Simulation summary

DFT (r2SCAN) gives CuGeAsS [Pmn21] an E_form of -0.24 eV per atom.